First-principles data

amorphous In-Zn-O with In:Zn = 1:1, O atom (bonded to 3 In and 1 Zn; 2.90 Å from the defect) at interstitial H (charge +1; as a hydroxyl; nearest metals Zn at 2.5 Å, Zn at 2.5 Å, Zn at 2.5 Å, In at 2.7 Å and In at 2.8 Å) / r²SCAN (remark: not checked against measurements; a learned potential made the glass; includes a lasting rearrangement of the glass; without the cell's charged background, about 0.2 eV higher per unit of positive charge; with the core hole its sign may differ) / O 1s BE shift (initial state only) vs. mean O BE of the defect-free film 0.17 eV / change in the atom's initial-state O 1s binding energy on introducing the defect 0.05 eV
CH3OH* on CH2CHCH2-precovered Ir(111), 2.9 CH2CHCH2 nm⁻², slab area 1.03 × 10⁻¹⁴ cm² per cell / rev-vdW-DF2 / maximum C-H bond length within the adsorbate 1.11 Å / adsorbate C–O bond length 1.43 Å / adsorbate O–H bond length 0.99 Å
bare NiAl (110) substrate, Cl atom (bonded to Nb) of intact adsorbed NbCl5, areal coverage of 1.08 per square nanometer / RPBE ΔSCF on r2SCAN+rVV10 geometries (remark: its lab check passed, but had no case like this; a charge-transfer final state, so the main line may lie higher) / BE(Cl 2p3/2) relative to the Fermi edge with single-line experimental calibration 197.55 eV
cadmium(II) telluride (CdTe), Te vacancy next to a H interstitial (V_{Te}–H_{i}), -1 charge state, C_2v configuration / HSE06 at r2SCAN's lattice (remark: the cell may be too small) / ⟨d(H–Cd)⟩ (defect H, 2 neighbors, 64-site cell, 1 k-point) 1.928 Å
In vacancy near the interface of HfO2 on In-terminated InAs(001), cation-terminated InAs(001)/HfO2, lower face, interface 2, 1.0 Å inside the InAs, 2 As + 2 O site coordination / HISS (remark: one site in one model; a metastable level in HSE06; the defect moves or rebonds away from this site; the same calculation in HSE06 missed its lab check) / E_t − E_v (+2/+1), InAs 0.27 eV
an O vacancy holding two H in amorphous In-Ga oxide (In:Ga = 1:5), mean over sites / HSE06 (relaxed in HSE06) + transition-state theory with r2SCAN prefactors (remark: a learned potential made the glass; not checked against measurements) / log10 of the lowest-barrier hop rate per second, two H on metals → one H on metal + hydroxyl, charge 0, 100 °C -1.0 / log10 of the lowest-barrier hop rate per second, two H on metals → one H on metal + hydroxyl, charge 0, 250 °C 3.0 / log10 of the lowest-barrier hop rate per second, two H on metals → one H on metal + hydroxyl, charge 0, 400 °C 5.3
amorphous In-Ga-Zn oxide (In:Ga:Zn = 1:4:1), Ga atom (bonded to 6 O; 3.79 Å from the defect) at an O vacancy (charge +2; the missing O was bonded to 3 In and 1 Ga; nearest metals In at 2.4 Å, In at 2.5 Å, In at 2.5 Å, Ga at 2.5 Å and Ga at 3.2 Å) / r²SCAN (remark: such values missed their lab check; a learned potential made the glass; includes a lasting rearrangement of the glass) / C_Q(⁷¹Ga) -6.5 MHz / η (EFG) 0.57
TiN/o-ZrO2/TiN stack in short circuit ((001)-oriented Pca2_1 film, Ti-terminated (111) electrodes), 8 cation planes thick, rock-salt TiN strained to fit the film, abrupt single-domain model, polarization counted from cubic fluorite, polarized from bottom to top, with one O moved from the film's outermost layer into the electrode at the bottom interface, one per 80 Å², neutral cell / PBEsol with a finer k-mesh on r2SCAN+rVV10 geometries (remark: the same calculation in r2SCAN+rVV10 missed its lab check; an electrode reconstructed; the defect may be spread over several sites) / energy to transfer that O atom into the electrode 0.51 eV
wurtzite GaN in P63mc, P on N's site next to a vacancy of Ga, charge -3, Cs symmetry, local vibrational mode: the 3rd highest of 3, in a phonon gap / r²SCAN / fraction of the mode's kinetic energy localized on the defect's P atom 0.50 / fraction of the mode's kinetic energy on a Ga atom 2.25 Å from the defect's P atom 0.15 / greater of the fractional contributions to the mode kinetic energy from the 2 Ga neighbours 2.23 Å away from the P of the defect 0.11 / lower of the kinetic energy distribution (KED) fractions for the 2 gallium atoms 2.23 Å from the defect's phosphorus 0.08 / angle of the mode eigenvector to the crystallographic c axis at the defect's phosphorus atom 60 °
WF6 adsorbed on α-quartz SiO2(10-10) with 7.6 vicinal silanols per nm², 0.76 intact molecules per nm² / r2SCAN+rVV10 / shortest adsorbate-surface W(ads)···O(surf) contact (non-bonded) 3.67 Å / largest change in W–F bond distance upon adsorption 0.010 Å
titanium monosilicide (TiSi) in No. 62, Hf at the Ti position (Hf_{Ti}), Δμ_i ≤ 0 and vacancy E_f ≥ 0 as the only bounds on the rich limits, no limits from other compounds / r²SCAN (remark: not checked against measurements) / dissolution energy of Hf from bulk Hf (Ti-rich) 0.07 eV / dissolution energy of Hf from bulk Hf (Si-rich) -1.54 eV
N replacing O, plus added H, near the interface of an amorphous HfO2 layer on amorphous In2O3, depth in a-In2O3 = 2.3 Å, relative to interface 1 / HSE06 (remark: one site in one model; a metastable level; the glass itself may hold the carrier; the passivant doesn't stay bonded at the defect; its depth differs with its charge; this method missed its lab check) / +1/0 CTL referenced to the VBM of amorphous In2O3 1.50 eV